DFT results

crystal; space group; system; method; remark; result
Si(100)-(2×1), with one H on each dimer atom; -; reaction Si-H* + HfBr4 → Si-HfBr3* + HBr (ligand exchange on a hydrogen-ended surface), 1.18 nm² cell; HSE06-D3(BJ)//r²SCAN+rVV10; not checked against measurements; "activation barrier (from the adsorbed state) 1.62 eV; transition-state energy (relative to the separated reactants) 0.85 eV; reverse barrier (from the adsorbed products) 0.24 eV; overall barrier (largest rise from any state to a later one, desorption included) 1.82 eV"
amorphous Si2N2O with 1.7 NH2, 3.4 OH and 3.4 NH per nm²; -; reaction N-H* + Si3H8 → N-SiH(SiH3)2* + H2, 1.18 nm² cell; ωB97M-V//r²SCAN+rVV10; "not checked against measurements; its edge-sharing tetrahedra may be unusually reactive; one patch of a glass that a learned potential made; the slab has a lower form"; "reaction energy (from the separated reactants to the adsorbed products) -0.78 eV; reaction energy (from the separated reactants to the separated products) -0.73 eV; desorption energy of the gaseous product 0.04 eV"
Ga2O3 in the amorphous state; -; "O atom (bonded to 3 Ga; 2.24 Å from the defect) at an O vacancy (charge +2; the missing O was bonded to 4 Ga; nearest metals Ga at 2.1 Å, Ga at 2.2 Å, Ga at 2.3 Å, Ga at 2.4 Å and Ga at 3.3 Å)"; r²SCAN; "such values missed their lab check; a learned potential made the glass; the sign means little, as η is near 1"; "quadrupole coupling C_Q of ¹⁷O 5.22 MHz; field-gradient asymmetry η 0.90"
alpha-beryllia; -; P_O, charge 0, 1 unpaired e⁻, defect conc. 1E20/cm³; HSE06 (partly with r²SCAN force constants) + T-matrix and Boltzmann transport; "the same calculation in r2SCAN missed its lab check; leaves out scattering by the defect's spin or reorientation; the change in the bonds probably reaches beyond the atoms calculated; from a small supercell, whose images affect the defect strongly"; "mean phonon-defect scattering rate from the mass change alone (3 THz) 0.14 ns⁻¹; mean phonon-defect scattering rate from the mass change alone (4 THz) 0.50 ns⁻¹; mean phonon-defect scattering rate from the mass change alone (6 THz) 3.5 ns⁻¹; mean phonon-defect scattering rate from the mass change alone (8 THz) 20 ns⁻¹; mean phonon-defect scattering rate from the mass change alone (12 THz) 40 ns⁻¹; mean phonon-defect scattering rate from the mass change alone (16 THz) 41 ns⁻¹"
the gas-phase dissociative electron attachment e⁻ + CHBrI2 → CHI2⁻ + Br; -; -; ωB97M-V//ωB97X-D3(BJ); not checked against measurements; thermochemical threshold energy at 0 K 0.55 eV
dissociation of SiOBr into SiO and Br in the gas phase; -; -; r²SCAN-D4//ωB97X-D3(BJ); not checked against measurements; bond dissociation energy at 0 K 1.62 eV
surface reaction RhF3_ads → RhF2_ads + F_ads on single-crystal Rh(111); -; -; optB88-vdW//rev-vdW-DF2; "the same calculation in rev-vdW-DF2 missed its lab check; the saddle is mainly another motion than the bond's breaking"; activation barrier from the adsorbed reactant 0.46 eV
alpha-aluminium oxide; R-3c; Fe_Al, charge -1, spin 2, about C1 symmetry, nucleus: O with 3 Al at 1.80 to 1.91 Å and 1 Fe at 2.01 Å, 2.01 Å from the atom with the most spin; r²SCAN on HSE06 geometries; in a test radical the isotropic part was over 25% off the all-electron value; "isotropic ¹⁷O hyperfine coupling a -10.7 MHz; axial ¹⁷O hyperfine coupling b (A∥ = a + 2b) -2.19 MHz"
gaseous RuHCl; -; name: chlorohydridoruthenium; binary-encounter-Bethe (BEB) theory on Hartree-Fock orbitals with an ωB97M-V threshold; "not checked against measurements; Hartree-Fock's electronic state may differ from DFT's; a ground state's spin is unsure"; "electron-impact ionization rate coefficient (Maxwellian electrons, kT = 2 eV) 2e-16 m³/s; electron-impact ionization rate coefficient (Maxwellian electrons, kT = 3 eV) 1.8e-15 m³/s; electron-impact ionization rate coefficient (Maxwellian electrons, kT = 5 eV) 1.2e-14 m³/s; electron-impact ionization rate coefficient (Maxwellian electrons, kT = 10 eV) 6.1e-14 m³/s"
the gas-phase dissociative ionization e⁻ + BaCl → Ba⁺ + Cl + 2 e⁻; -; -; ωB97M-V//ωB97X-D3(BJ); not checked against measurements; thermochemical threshold energy at 0 K 9.80 eV
C40 NbSi2(0001) / 4 atomic planes of hcp Ru(0001) / C40 NbSi2(0001) junction; -; bottom-up, matched 1:3:1 in-plane cells, ≤ 1.6% lattice strain, aligned close-packed directions; PBEsol; "the same calculation in r2SCAN missed its lab check; an idealized interface"; work of adhesion (between the Ru and the upper NbSi2) 5.27 J/m²
reaction of SiH3F with H2O in water to give HF and SiH3(OH); -; 1 M undissociated species in pure water, implicit solvent only; PBE0-D3(BJ)/SMD//B3LYP-D4; "checked against only a few measurements; the continuum hydrates HF too weakly"; Gibbs energy of reaction at 25 °C 30.3 kJ/mol
TaF_ads → Ta_ads + F_ads on Al3Ta(110), Al-terminated; -; -; rev-vdW-DF2; this method missed its lab check; activation barrier from the adsorbed reactant 0.94 eV
titanium disilicide; Fddd; isolated [100] wire in vacuum, 0.75 nm in diameter,, axes chosen so that a < b < c, 15-atom Ti5Si10 repeat unit, axial transport at 300 K; r²SCAN; "not checked against measurements; partly reconstructed from the ideal cut"; "ballistic conductance 1.98 G₀; ballistic conductance per cross-sectional area 0.350 ×10¹⁵ S/m²; ratio to the bulk's ballistic conductance per area 0.523; ratio to the bulk's conductivity (at the same constant relaxation time) 0.260"
Si–Si bond cleavage in Si(GeH3)(SiH3)(OH)-SiH3 (SiGe cluster model) by H2O in aqueous solution; -; 3 additional explicit water molecules, pure water, direct pathway without an adduct; LC-ωPBE-D3(BJ)/SMD//B3LYP-D4; "this method missed its lab check; the change with temperature is unreliable"; "log10 of the Eyring rate per bond in s⁻¹ (80 °C, in pure water) -6.7; log10 of the Eyring rate per bond in s⁻¹ (160 °C, in pure water) -4.6"
uncovered, distorted (100) face of TaN in its cubic phase; -; C atom (bonded to N and 2 C) of intact adsorbed aniline, coverage 0.65 × 10¹⁴ cm⁻²; r²SCAN ΔSCF on r²SCAN+rVV10 geometries; "not checked against measurements; the thin slab distorts; the surface is metastable, as it has a lower form; the slab is probably too thin, so it may be 0.4 eV off"; "core-level C 1s binding-energy shift (relative to C bonded to N and 2 C in gaseous aniline, after adding the adsorbate-free surface's work function) -2.37 eV; initial-state part of the C 1s shift (relative to C bonded to N and 2 C in gaseous aniline, after adding the adsorbate-free surface's work function) 0.93 eV; final-state (screening) part of the C 1s shift (relative to C bonded to N and 2 C in gaseous aniline, after adding the adsorbate-free surface's work function) -3.30 eV"
pair of neutral N and Ga atoms in vacuum; -; lowest potential curve found, separated-atom asymptote set to zero; scalar-relativistic CCSD(T); not checked against measurements; "interaction energy (0.9 Å apart) 49.63 eV; interaction energy (1 Å apart) 29.65 eV; interaction energy (1.1 Å apart) 16.92 eV; interaction energy (1.2 Å apart) 8.915 eV; interaction energy (1.3 Å apart) 4.025 eV; interaction energy (1.4 Å apart) 1.445 eV"
Hf(OEt)4 adsorbed on Mo(110), with half a layer of O in threefold hollows (2×1); -; intact molecule, surface coverage 0.55 nm^-2; rev-vdW-DF2; "not checked against measurements; counts from the monomer, though the vapour can be largely dimers"; adsorption energy (negative if bound) -2.68 eV
iridium; Fm-3m; diffusion of interstitial S; r²SCAN; "not checked against measurements; the small cell strains the interstitial, raising its energy; the small cell strains the saddle, raising its energy"; "migration barrier for diffusion in three dimensions (without zero-point energy) 1.88 eV; migration barrier for diffusion in three dimensions (with zero-point energy) 1.87 eV"
H-passivated Ge(100)-2×1 with each dimer atom bonded to one H; -; reaction Ge-H* + BuSH → Ge-SBu* + H2 (BuSH = butanethiol), 1.28 nm² periodic slab, gas held at 10 Pa; transition-state theory on rev-vdW-DF2//r²SCAN+rVV10; this method missed its lab check on sticking probabilities; "log10 of the net rate per site in s⁻¹, ignoring competing reactions (150 °C) -13.6; log10 of the net rate per site in s⁻¹, ignoring competing reactions (250 °C) -11.0; log10 of the net rate per site in s⁻¹, ignoring competing reactions (350 °C) -9.3; log10 of the net rate per site in s⁻¹, ignoring competing reactions (450 °C) -8.0"
gaseous SbFBr; -; name: bromofluoroantimony; PBE0-D3(BJ)//ωB97X-D3(BJ); "not checked against measurements; a ground state's spin is unsure"; "adiabatic electron affinity 1.63 eV; anion vertical detachment energy 1.74 eV"
single adsorbed Co atom on Co(0001) surface-alloyed with Ge to 25% of the top layer; -; -; r²SCAN+rVV10; "this method missed its lab check on metal adatoms; the added element's arrangement is assumed"; adsorption energy from the free atom (negative if bound) -3.155 eV
alpha-quartz SiO2; P3221; N on O's site next to interstitial F, charge +1, spin 1/2, about C1 symmetry, nucleus: O with 2 Si at 1.58 to 1.64 Å, 2.68 Å from the atom with the most spin; DD-PBE0 on HSE06 geometries; -; "isotropic ¹⁷O hyperfine coupling a -2.95 MHz; axial ¹⁷O hyperfine coupling b (A∥ = a + 2b) -3.30 MHz; quadrupole coupling eQVzz/h of ¹⁷O -5.67 MHz; net spin on the atom (in its Voronoi cell) 0.015 electrons"
a 5-atom Cu cluster on Cu(100); -; unreacted with the surface; RPBE; "the same calculation in r2SCAN+rVV10 missed its lab check; a larger cell may hold a lower, longer shape"; energy of the heaped or upright form less the flat-lying form 0.40 eV
2H-tungsten disulphide; P63/mmc; B_i, using elemental reference phases for the atomic chemical potentials; HSE06; "a lower state may be missing; not checked against measurements"; "formation energy with Fermi level in mid gap 3.59 eV; most stable charge with Fermi level in mid gap -1 e; formation energy with Fermi level at valence band top (charge +1) 3.55 eV; formation energy with Fermi level at valence band top (charge 0) 3.88 eV; formation energy with Fermi level at valence band top (charge -1) 4.39 eV"
gas-phase dissociative electron attachment e⁻ + TeMe(NCO) → Te(NCO) + CH3⁻; -; -; B2GP-PLYP-D3(BJ)//ωB97X-D3(BJ); not checked against measurements; thermochemical threshold energy at 0 K 2.23 eV
freestanding monolayer h-BN with Cd substituted at the B site; -; -; dielectric-dependent range-separated hybrid r²SCAN; such values missed their lab check; "transition level above valence band (+1/0) 1.29 eV; transition level relative to the vacuum level (+1/0) -6.56 eV; transition level above valence band (0/-1) 3.48 eV; transition level relative to the vacuum level (0/-1) -4.37 eV"
iridium monoboride; Cmcm; -; r²SCAN+rVV10//rev-vdW-DF2; not checked against measurements; "harmonic free energy of formation at 200 °C -0.256 eV/atom; harmonic free energy of formation at 300 °C -0.258 eV/atom; harmonic free energy of formation at 400 °C -0.261 eV/atom"
a-TiO2 slab with 4.1 surface OH per nm²; -; "reaction [C5H13O2Si]* + Ru(tmm)(CO)3 → [C5H13O2Si]Ru(tmm)(CO)2* + CO (Ru(tmm)(CO)3 = tricarbonyl(trimethylenemethane)ruthenium) at a full inhibitor layer of trimethoxy(propyl)silane (bound by Si(nPr)(OMe)3 + H* → SiC5H13O2* + CH4O; 2.0 per nm²), 1.46 nm² periodic slab, gas held at 10 Pa"; transition-state theory on rev-vdW-DF2//r²SCAN+rVV10; "not checked against measurements; an unconfirmed saddle; one patch of a glass that a learned potential made; with estimated vibrations"; "log10 of the net rate per site in s⁻¹, ignoring competing reactions (150 °C) -14.9; log10 of the net rate per site in s⁻¹, ignoring competing reactions (250 °C) -12.2; log10 of the net rate per site in s⁻¹, ignoring competing reactions (350 °C) -10.4"
one Ta atom on free-standing monolayer h-BN with a 21.8° tilt boundary of pentagons and heptagons, with N-N bonds; -; where it lands from above; r²SCAN+rVV10; this method missed its lab check; height above the sheet's mid-plane 1.92 Å
gaseous Ru(OMe); -; name: methoxoruthenium; CCSD(T)//ωB97X-D3(BJ); "not checked against measurements; a ground state's spin is unsure"; "adiabatic electron affinity 1.18 eV; anion vertical detachment energy 1.31 eV"
dissociation of Si(O)H(OH) into SiH(OH) and O in the gas phase; -; -; CCSD(T)//ωB97X-D3(BJ); not checked against measurements; bond dissociation energy at 0 K 6.27 eV